Simulation summary

With r²SCAN, we obtain for an O atom (bonded to 2 Ga and 1 Zn; 3.23 Å from the defect) at interstitial H (charge -1; as H on metal; nearest metals Ga at 1.6 Å, Zn at 2.3 Å, Zn at 2.5 Å, In at 3.1 Å and Ga at 3.1 Å) in a-InGaZnO4 obtained at a quenching rate of 270 K ps⁻¹ (remark: not checked against measurements; a learned potential made the glass; usually not the lowest form at this charge; without the cell's charged background, about 0.2 eV higher per unit of positive charge; with the core hole its sign may differ) an initial-state O 1s binding-energy shift (relative to its element's mean in the defect-free film) of -0.06 eV and an initial-state O 1s binding-energy shift (relative to the same atom without the defect) of -0.18 eV. Calculations on the gas-phase dissociation GaMe(tBu) → GaMe + tBu with r2SCAN-D4//ωB97X-D3(BJ) (remark: not checked against measurements) yield a bond dissociation energy at 0 K of 0.92 eV. With PBE0-D3(BJ)//ωB97X-D3(BJ), we obtain for gaseous CoCl2(NCMe) (name: (acetonitrile)dichlorocobalt) (remark: not checked against measurements) a vertical ionization energy of 8.99 eV, an adiabatic ionization energy of 8.71 eV, a vertical electron affinity of 1.32 eV, an adiabatic electron affinity (the anion is in loosely held pieces) of 1.97 eV and an anion vertical detachment energy (the anion is in loosely held pieces) of 3.06 eV. Calculations on gaseous AsCl(NCO) (name: chloro(isocyanato)arsenic) with ωB97M-V//ωB97X-D3(BJ) (remark: not checked against measurements) yield an adiabatic ionization energy of 8.31 eV. With GGA-PBEsol, we obtain for a coherent epitaxial Ag film on Pt(110) (remark: the same calculation in r2SCAN+rVV10 missed its lab check on wetting) an energy per atom to add monolayer 1 from the unstrained bulk metal (negative if it wets) of -0.61 eV, an energy per atom to add monolayer 2 from the unstrained bulk metal of -0.03 eV, an energy per atom to add monolayer 3 from the unstrained bulk metal of -0.04 eV, a change in surface energy from the first monolayer, against the bulk metal of -0.89 J/m², a binding energy per atom of the first monolayer against free atoms (positive if bound) of 3.69 eV and an energy per atom to bury the first monolayer under the substrate's top layer of 0.76 eV. Calculations on a vacancy of O at the 180° domain wall on (100) in polar orthorhombic (Pca21) Hf0.5Zr0.5O2 (with the tetragonal pattern kept and the polar layers in register, cations ordered in planes that alternate along c, charge +2, defect at (0.25, 0.75, 0.25) of the non-polar parent's cell, 3-fold O site, one defect per 51 Å² of wall) with PBEsol on r2SCAN+rVV10 geometries (remark: not checked against measurements; the defect changes its form as the wall passes; the periodic cell distorts the wall's potential step; uncorrected for its images' field, which can attract the wall) yield a size of its energy difference between the two domains of 0.056 eV. Calculations on the reaction Al(C2H5)2(EtCp)* → Al(C2H5)2* + (EtCp)* on Al/Ir-terminated IrAl(110) with rev-vdW-DF2 yield a Al-C distance in the transition state (breaking bond) of 2.67 Å, a magnitude of the transition state's imaginary frequency (rigid slab) of 176 cm-1, a net Bader charge on the adsorbate in the transition state of 0.43 e and a zero-point correction to the forward barrier of -0.02 eV. With r2SCAN+rVV10, we obtain for a C atom (in CH3Cl2Si; bonded to 3 H and Si) of reacted SiMeCl3 (split into CH3Cl2Si (on Ni) and Cl (on Al and Ni)) on pristine NiAl (110) facet (coverage 1.08 per nm²) (remark: other products may be lower) a bond length C-H of 1.09 Å, a bond length C-Si of 1.86 Å and a height above the adsorbate-free surface's top heavy atom of 3.3 Å. With DD-PBE0 on r2SCAN+rVV10 geometries, we obtain for rutile-phase TiO2 containing 1 Mg in place of Ti and 1 vacant O site per 8 formula units (lowest arrangement found, (101) film clamped to the lattice of RuO2, space group P1) (remark: not checked against measurements; for one orientation of the dopants) a calculated band gap of 3.63 eV. Calculations on MnO(OH)⁺ formation via neutral loss of OH from MnO(OH)2⁺ in the gas phase with ωB97M-V//ωB97X-D3(BJ) (remark: not checked against measurements; a ground state's spin is unsure; spin-contaminated) yield a dissociation energy at 0 K of 2.61 eV. With HSE, we obtain for titanium replacing hafnium (TiHf) in orthorhombic HfO2 [No. 29] (in its lowest form at each charge) (remark: not checked against measurements) a relaxation volume (charge 0) of -3.7 Å³, a slope of the formation energy with tensile biaxial strain in the (001) plane (charge 0) of 69 meV/% and a slope of the formation energy with tensile strain under uniaxial stress along [100] (charge 0) of 3 meV/%. Calculations on the bond-breaking step that turns adsorbed CH3N into adsorbed CH2N plus hydrogen adatom on Co/Si-terminated CoSi(100) with rev-vdW-DF2 (remark: this method missed its lab check) yield an activation barrier from the adsorbed reactant of 0.66 eV. Calculations on the cleavage of the Si–O bond by HF in water for the Si(OH)F2-OSi(OH)3 cluster model of SiO2 (3 further explicit waters, etchant at 1 mol/L, an alternative to the lowest path found, associative path) with PBE0-D3(BJ)/SMD//B3LYP-D4 (remark: this method missed its lab check) yield a Gibbs energy barrier at 25 °C (largest rise from the reactants or any minimum reached first) of 36.7 kJ/mol. With rev-vdW-DF2//r2SCAN+rVV10, we obtain for the reaction SiMe3(NMe2) → SiMe3* + NMe2* (with further changes of bonds; SiMe3(NMe2) = (dimethylamino)trimethylsilane) on clean C54-TiSi2(001) surface (1.57 nm² cell) (remark: r2SCAN+rVV10 missed its lab check on barriers; includes a rearrangement of the surface; the slab has a lower form) an activation barrier (from the adsorbed state) of 0.83 eV. Calculations on the anti-phase boundary on the (110) plane in cubic SiC [No. 216] (after sliding sideways from the ideal structure, under 2% compressive biaxial strain in the plane) with r²SCAN yield an expansion normal to the fault of 0.10 Å. Calculations on (0001)-oriented wurtzite-type AlN between Zr-terminated ZrB2(0001) electrodes at zero bias (8 cation planes thick, AlB2-type ZrB2 strained to fit the film, abrupt single-domain model, at the interface that the polarization points away from) with r2SCAN+rVV10 (remark: not checked against measurements) yield an areal density of contacts from the film's N to the electrode's Zr of 36.0 per nm², a shortest length of contacts from the film's N to the electrode's Zr of 2.54 Å, a mean length of contacts from the film's N to the electrode's Zr of 2.55 Å, an areal density of contacts from the film's Al to the electrode's Zr of 36.0 per nm², a shortest length of contacts from the film's Al to the electrode's Zr of 3.04 Å and a mean length of contacts from the film's Al to the electrode's Zr of 3.04 Å. Calculations on (111)-oriented TiN with O on every N site of the next growth layer and H attached to one of every three such O atoms with RPBE on r2SCAN+rVV10 geometries (remark: an idealized termination) yield a work function of 3.35 eV. Calculations on the band of the O-H stretch of hydrogen-bonded OH bonded to two Al (the 2nd highest in wavenumber of 3 such; 3 modes per cell) at the reacting site after the step O-H* + MoF6 → O-MoF5* + HF on hydroxylated α-Al2O3(0001) (15.3 bridging OH/nm²) (1.4 nm² cell) with rev-vdW-DF2 (remark: not checked against measurements; the product may have lower forms) yield an infrared intensity (per cell, field normal to the surface) of 81 km/mol. Calculations on a Ga atom (bonded to 4 O at 1.80 to 1.94 Å) in a-InGaZnO (In:Ga:Zn = 1:3:6) (defect-free, quenched sample 1) with r2SCAN with semicore states (remark: such values missed their lab check; a learned potential made the glass) yield a quadrupole coupling C_Q of ⁷¹Ga of 28.9 MHz. With HSE06 on r2SCAN geometries, we obtain for diamond (Fd-3m) with N on 1.56% of the C sites (2.8×10²¹ cm⁻³) (periodic array of neutral dopants, at the undoped r2SCAN lattice, site symmetry 3m, no spin-orbit coupling) (remark: not checked against measurements) a calculated mean energy of the majority-spin impurity band in the gap (above the valence band edge) of 2.40 eV, a calculated bottom of the majority-spin impurity band in the gap (above the valence band edge) of 2.00 eV, a calculated top of the majority-spin impurity band in the gap (above the valence band edge) of 2.54 eV, a filling of the majority-spin impurity band in the gap of 100 %, a share on N of the majority-spin impurity band in the gap of 27 % and a share on N's neighbors of the majority-spin impurity band in the gap of 48 %. With r2SCAN+rVV10, we obtain for cluster of 2 Mo atoms on Ru(0001) (lowest form found, unreacted with the surface) (remark: this method missed its lab check) a binding energy per atom against isolated adatoms (positive if bound) of -0.11 eV, an energy to detach one atom as an isolated adatom of -0.21 eV, an energy per atom relative to the bulk metal of 1.04 eV and a binding energy per atom against free atoms (positive if bound) of 4.95 eV. With PBEsol + defect scattering theory, we obtain for Nb on Ir's site in Ir [Fm-3m] (remark: spin-orbit coupling would change it) a residual resistivity in the dilute limit of 2.40 μΩ cm per at.%. Calculations on SiGe (F-43m) with Pb on 3.12% of the Si sites (7.3×10²⁰ cm⁻³) (ordered alloy, periodic array of neutral dopants, at the undoped r2SCAN lattice, no spin-orbit coupling) with r²SCAN (remark: not checked against measurements) yield a number of free carriers per dopant in the host's bands of 0.00. Calculations on Nb on Zr's site in monoclinic ZrO2 [P21/c] (charge +1) with r²SCAN yield a Bader charge of O (one atom 1.9 Å from the defect's centre) of -1.22 e, a Bader charge of O (one atom 2.0 Å from the defect's centre) of -1.23 e, a Bader charge of O (mean over 3 atoms 2.1 Å from the defect's centre) of -1.29 e, a Bader charge of O (one atom 2.2 Å from the defect's centre) of -1.32 e, a Bader charge of O (one atom 2.3 Å from the defect's centre) of -1.34 e and a Bader charge of Zr (one atom 3.3 Å from the defect's centre) of 2.67 e.